DFT results

## ordered In0.8Ga0.2As (space group #8), neutral indium vacancy (V_In) (site 3 of 4), 30-atom cell, from the pure elements
MACE-MPA-0+D3(BJ) (machine-learned potential) results
formation energy: 2.22 eV